Computed values

HISS gives an O interstitial near the SiO2/GaN(1-100) interface (distance to interface 1 = 0.5 Å, in a-SiO2, CN(Si) = 2 at q = 0, CN(Si) = 2 at q = -2) (remark: one site in one model; the defect moves or rebonds away from this site; not converged with the cell's size; the same calculation in HSE06 missed its lab check) an ε(0/-2) − E_VBM, GaN of 3.29 eV.
DFT-r2SCAN predicts that an N vacancy with added OH near the interface of Si3N4 on the polar faces of GaN (at a depth of 1.4 Å in GaN, measured from interface 1 between its Ga face (0001) and Si3N4) (remark: one site in one model; the passivant doesn't stay bonded at the defect; includes a wider rearrangement of the stack; the same calculation in HSE06 missed its lab check) has an ε(+2/0) − E_VBM, GaN of 1.25 eV.